Simulation summary

[r²SCAN on r²SCAN+rVV10 geometries] unsupported ultrathin film of rutile-phase TiO₂ (P42/mnm) consisting of 6 cation planes parallel to (110), 2×1 cell, bare, doped with 1 Be for Ti and 1 O vacancy per 38 Å² cell, dopants in the outermost cation layer (remark: the same calculation in r2SCAN+rVV10 missed its lab check): segregation energy of beryllium relative to the middle of the film, negative if favourable = -0.626 eV per Be